gas-phase ion-pair formation e⁻ + InH3(PMe3) → InH2(PMe3)⁺ + H⁻ + e⁻ by ωB97M-V//ωB97X-D3(BJ) (remark: not checked against measurements) → thermochemical onset at 0 K 7.61 eV